amorphous SiO2 with 4.1 OH per nm², reaction [C6H6O3P]* + Ru(tmm)(CO)3 → [C6H6O3P]Ru(tmm)(CO)2* + CO (Ru(tmm)(CO)3 = tricarbonyl(trimethylenemethane)ruthenium) at a full inhibitor layer of phenylphosphonic acid (bound by PhPO3H2 + OH* → PC6H6O3* + H2O; 3.4 per nm²), less one molecule per cell,, 1.45 nm² cell / ωB97M-V//r2SCAN+rVV10 (remark: not checked against measurements; an unconfirmed saddle; one patch of a glass that a learned potential made; the slab has a lower form) / ΔETS (vs. separated reactants) 0.80 eV / surface reaction barrier starting from the adsorbed state 1.68 eV